First-principles data

* amorphous InGaZnO4 quenched at 270 K/ps, O atom (bonded to 2 In, 1 Ga and 1 Zn; 3.35 Å from the defect) at an O vacancy holding one H (charge +1; as H on metal; the missing O was bonded to 2 In, 1 Ga and 1 Zn; nearest metals Ga at 1.8 Å, In at 2.2 Å, In at 2.3 Å, Zn at 2.4 Å and In at 3.6 Å): DFT-r2SCAN (remark: such values missed their lab check; a learned potential made the glass) ¹⁷O NMR quadrupolar coupling parameter C_Q 0.82 MHz, quadrupolar asymmetry parameter ηQ 0.58